ωB97M-V/SMD//B3LYP-D4 predicts that the aqueous cleavage of the Si-O bond of Si(OH)3-OSO2OH (a cluster model of SiO2 in sulfuric acid) by OH⁻ with N(CH3)4⁺ (3 extra explicit H2O, [preassociated etchant] = 1 M, associative mechanism) (remark: this method missed its lab check; no saddle was found, so a constrained structure stands in for it) has a ΔG(TS2, Si–O cleavage + H transfer) vs. separated reactants at 25 °C of -99.6 kJ/mol.

DFT-r2SCAN gives rhenium replacing dysprosium in cubic dysprosia (at the 8a Wyckoff position with 6 O nearest neighbours, average distance 2.28 Å) a rhenium Bader net charge at a total defect charge of +4 of 3.09 e, a rhenium Bader net charge at a total defect charge of +3 of 2.82 e, a rhenium Bader net charge at a total defect charge of +2 of 2.54 e, a rhenium Bader net charge at a total defect charge of +1 of 2.20 e, a rhenium Bader net charge at a total defect charge of 0 of 1.74 e and a rhenium Bader net charge at a total defect charge of -1 of 1.26 e.

r2SCAN+rVV10//rev-vdW-DF2 predicts that the reaction Si2H6* → 2 SiH3* on Ir(111) precovered with 1.9 hfac per nm² (1.61 nm² cell, hfac: hexafluoroacetylacetonate) (remark: not checked against measurements; an adsorbed state may be short-lived; only a state on top of the layer, and a chemisorbed one may have been missed; it may split as it lands; a bond is so stretched that an adsorbate may be little more than its pieces) has a ΔE of reaction with adsorbates at infinite separation of -3.66 eV.

PBEsol + harmonic transition-state theory on rescaled r2SCAN geometries and vibrations gives phosphorus hopping between interstitial positions in titanium nitride (TiN) in Fm$\bar{3}$m, #225 (in its equilibrium configuration P kicks out a host N atom and occupies its site) (remark: not checked against measurements; the small cell strains the interstitial, raising its energy; the small cell strains the saddle, raising its energy; a lower path may have been missed; most of the impurity would be trapped at vacancies, so a measured diffusivity would be lower) a base-10 logarithm of the diffusivity D (m²/s) at 100 °C of -29.7, a base-10 logarithm of the diffusivity D (m²/s) at 400 °C of -19.4, a base-10 logarithm of the diffusivity D (m²/s) at 800 °C of -14.8, a diffusion activation energy Q (from the slope of the Arrhenius plot at 400 °C) of 1.69 eV and a log₁₀[D₀/(m² s⁻¹)] at 400 °C of -6.8.